Simulation summary

monoclinic Ba4Mo2S5O3 in C2/m was studied in DFT-HSE06 (remark: doubtful: a missing or small moment may come from starting with too little spin, or none), where its average DOS within approximately ±0.4 eV of the Fermi level equals 0.325 states/eV per atom.